Within DFT (r2SCAN), Ru_Rh in hexagonal RhCo₄ [P6̄m2] (x_Ru = 16.7%) is found to have a density of states within about 0.4 eV of the Fermi energy of 0.881 states/eV per atom, a DOS spin polarization near E_F of -52.03 %, a net spin magnetization integrated over the cell of 47.51 μB and a maximum spin magnetic moment on a single atom of 2.078 μB.
Within DFT (r2SCAN), the (010) monoclinic CuMnBiSe₃ surface [P2₁/m] (7.9 Å thick layer) (remark: not the ground state) is found to have a maximum spin magnetic moment on a single atom of 4.416 μB.
Within SevenNet-l3i5 (machine-learned potential), neutral V_Pd (next to 9 Au and 3 Pd) in orthorhombic Pd₃Au₄ [Immm] (in the gold-rich limit, using a cell of 35 atoms) is found to have a formation energy of 0.68 eV.
cubic K₂HfTaO₆ [Fm3̄m] was studied in SG4, where its density of states within about 0.4 eV of the Fermi energy equals 0.478 states/eV per atom.
Neutral V_F (site 1 of 2) in rhombohedral Li₂PbF₆ [R3] (36-atom simulation cell) was studied in DFT (r2SCAN), where its net spin magnetization integrated over the cell equals 1 μB and its maximum spin magnetic moment on a single atom equals 0.170 μB.
Neutral Bᵢ in tetragonal CoGa₅ [I4/mcm] (in the cobalt-rich limit, using a cell of 24 atoms) was studied in AM05 (remark: doubtful: it includes the strain energy of another functional's geometry), where its formation energy equals 1.45 eV.
Within DFT (LDA), a neutral Te vacancy in Hf3S4Te2 [P-3m1] (36-atom cell, from the pure elements) (remark: doubtful: it includes the strain energy of another functional's geometry) is found to have a formation energy of 3.00 eV.
Within HISS, the (100) orthorhombic CrRu₃ surface [Imm2] (8.0 Å thick layer) (remark: doubtful: it includes the strain energy of another functional's geometry) is found to have a surface energy of 3.03 J m⁻².
Measurements on Cu2ZnSiS4 (Pmn21) find a band gap of 3.04 eV (orthorhombic, wurtzite-derived). orthorhombic Cu₂ZnSiS₄ was studied in hybrid DFT (HSE06), where its computed VBM–CBM gap equals 2.71 eV.
Within DFT-PBEsol, Bi substituting for Si (site 1 of 7) in Sn3Si7 [Imm2] (1 in 21) (remark: doubtful: it relaxed to a cell whose proportions differ from the given one's by over 8%) is found to have a density of states within about 0.4 eV of the Fermi energy of 0.177 states/eV per atom.
Within hybrid DFT (HSE06), a neutral Sb-on-In antisite (site 2 of 3) in In3GaAl4Sb8 [Pm] (32-atom cell, from the pure elements) (remark: doubtful: it includes the strain energy of another functional's geometry) is found to have a formation energy of 1.93 eV.
Sn substituting for Sb (site 3 of 3) in Sr2Pd3CuSb4 [P-4m2] (1 in 16) was studied in BEEF-vdW (remark: doubtful: it includes the strain energy of another functional's geometry), where its energy of substitution equals 0.36 eV.
Within DFT (LDA), cubic Sr₃AlO [Pm3̄m] is found to have a ΔH_f of -1.45 eV per atom.
Within SevenNet-0 (machine-learned potential), tetragonal Pt₃RhNi₂Al₆ [I4mm] is found to have an arithmetic mean of the Voigt and Reuss shear moduli of 28.85 GPa, a polycrystalline Young's modulus (Hill) of 80.87 GPa, a Γ-point frequency of the computational cell's topmost phonon branch of 330.3 1/cm, a polycrystalline Poisson's ratio ν (Hill average) of 0.402, a longitudinal wave velocity of the polycrystalline aggregate of 4.249 km s⁻¹ and an isotropic aggregate V_S of 1.722 km s⁻¹.
Within hybrid DFT (HSE06), a film, in (010) orientation, of MoPt₅ (≈12 Å thick, Pt → Ir substitution at the outermost Pt sites) is found to have a WF of 5.16 eV.
tetragonal Nb₄SiBi₂ [I4/mcm] was studied in PET-OMat-S (machine-learned potential), where its ΔH_f equals -0.23 eV per atom.
Within DFT (r2SCAN), tetragonal K₃Rb₂AuO₂Te [P4̄m2] is found to have an arithmetic mean of the Voigt and Reuss shear moduli of 11.04 GPa, a polycrystalline Young's modulus (Hill) of 28.67 GPa, a mixing energy relative to K₅AuO₂Te and Rb₅AuO₂Te in the P4/mmm structure of 10.44 meV atom⁻¹, a polycrystalline Poisson's ratio ν (Hill average) of 0.298, a longitudinal wave velocity of the polycrystalline aggregate of 3.192 km s⁻¹ and an isotropic aggregate V_S of 1.710 km s⁻¹.
Within DD-r²SCANH+SOC, α-Bi₂Se₃ is found to have a computed ε(lowest unoccupied) − ε(highest occupied) of 0.118 eV.
Within optB86b-vdW, PuH3 [P-3m1] is found to have a density of states within about 0.4 eV of the Fermi energy of 1.051 states/eV per atom and a maximum spin magnetic moment on a single atom of 4.795 μB.
Within PET-OMat-S (machine-learned potential), hexagonal Ni₅Cu [P6̄m2] is found to have a volume per atom of 10.9 Å³/atom.
As_Sb (next to 2 Al and 2 Ga) in monoclinic GaAl₄P₂Sb₃ [Cm] (substitution level 1/9) was studied in SCAN0, where its computed widest band gap in the vicinity of the Fermi level equals 2.094 eV and its computed ε(lowest unoccupied) − ε(highest occupied) equals 2.094 eV.
Within DFT-PBEsol, triclinic Cu₅SbAs₂Se₈ [P1] (middle dopant–dopant configuration) is found to have a density of states within about 0.4 eV of the Fermi energy of 0.432 states/eV per atom.
Within DFT (r2SCAN), monoclinic IrNi₅ [C2/m] is found to have an a of 7.962 angstrom, a b-axis length of 3.569 angstrom and a c of 5.030 angstrom.
Within hybrid DFT (HSE06), neutral Zn_Cd in triclinic CdZn₃Te₄ [P1] (32-atom simulation cell) is found to have a computed widest band gap in the vicinity of the Fermi level of 1.940 eV and a computed ε(lowest unoccupied) − ε(highest occupied) of 1.940 eV.
Ni_Co (site 2 of 2) in tetragonal Co₆HfZr₂Si₆ [I4/mmm] (x_Ni = 16.7%) was studied in DFT (r2SCAN), where its a equals 3.725 angstrom, its c equals 28.75 angstrom, its doped-site bond distance d_avg, averaged over the 4 nearest neighbours equals 2.239 angstrom and its ΔV/V (per-atom volumes) equals 0.650 %.
Within hybrid DFT (HSE06), rhombohedral Ag₃VS₃Se [R3m] is found to have an a of 8.755 angstrom and a c of 10.27 angstrom.
La4Pd3Rh [Cm] was studied in LAK (remark: doubtful: it includes the strain energy of another functional's geometry), where its ΔH_f equals -0.79 eV per atom.
Within optPBE-vdW, the (112̄0) rhombohedral Hf₃NbN₄ surface [R3̄m] (4.7 Å thick layer) (remark: doubtful: it includes the strain energy of another functional's geometry) is found to have a surface energy of 2.76 J m⁻².
Within hybrid DFT (HSE06), Zn2GeSiN4 [Pm] is found to have an a of 4.429 angstrom, a b-axis length of 3.086 angstrom and a c of 6.445 angstrom.
tetragonal SrCa₂Au₃ [P4/mmm] was studied in rev-vdW-DF2, where its density of states within about 0.2 eV of the Fermi energy equals 0.680 states/eV per atom.
the (100) orthorhombic PbSn₂S₂Se surface [Cmc2₁] (11.3 Å thick layer) was studied in HISS, where its CBM depth below vacuum equals 3.45 eV.
When FePd3 (Cu3Au type, Pm-3m) is measured, the ordered moment is 2.73 μB (for Fe, 300 K, neutron diffraction and magnetization). rhombohedral FePd₃ [R3̄m] was studied in PBEsol+SOC, where its density of states within about 0.2 eV of the Fermi energy equals 0.994 states/eV per atom, its maximum spin magnetic moment on a single atom equals 3.016 μB and its maximum magnitude of the site-projected orbital moment equals 0.072 μB.